formula & symmetry & system & method & average volume per atom [Å³ per atom] \\
\hline
TiVB2 & Amm2 & 3 + 3 superlattice & PET-OMAD-S (machine-learned potential) & 9.6 \\